Calculated properties

compound & symmetry & functional & enthalpy of formation [eV per atom] & measured \\
\hline
SnSb2Te4 & R-3m & HSE06+D3 & -0.18 & formation enthalpy = -140.4 kJ/mol (298 K, EMF) \\